DFT results

Q: What does DD-PBE0 on HSE06 geometries give for Ca on Al's site next to Li on Al's site in wurtzite AlN (space group P63mc) (charge -2, spin 1/2, about Cs symmetry, nucleus: N with 2 Al at 1.83 Å, 1 Li at 2.07 Å and 1 Ca at 2.16 Å, with the most spin)?
A: The isotropic part of the nitrogen-14 hyperfine tensor is 22.9 MHz, the dipolar hyperfine coupling T of ¹⁴N (A∥ = A$_{iso}$ + 2T) is 36.3 MHz, the ¹⁴N nuclear quadrupole coupling constant is 5.91 MHz and the Voronoi atomic spin population ρ is 0.784 electrons.

Task: estimate the HSE06 result for a Li-for-Ga substitution adjacent to a Ge-for-Ga substitution in wurtzite gallium nitride (charge 0, spin 1/2, about Cs symmetry, nucleus: N with 3 Ga at 1.94 Å, with the most spin).
Answer: isotropic part of the nitrogen-14 hyperfine tensor 29.0 MHz, dipolar hyperfine coupling T of ¹⁴N (A∥ = A$_{iso}$ + 2T) 36.7 MHz, ¹⁴N nuclear quadrupole coupling constant 4.41 MHz, quadrupolar asymmetry parameter η$_{Q}$ 0.00, Voronoi atomic spin population ρ 0.794 electrons and s-projected spin magnetization within the atom's PAW sphere 0.020 electrons